Calculated properties

β-SiC | PET-OMat-S (machine-learned potential) (remark: doubtful: it includes the strain energy of another functional's geometry) | relative energy vs. the P3m1 polymorph: -785.7 meV atom⁻¹